DFT results

| Crystal | Symmetry | Theory | K0 [GPa] |
|---|---|---|---|
| rhombohedral yttrium zirconium nitride (YZrN2) | R-3m | r2SCAN | 216 |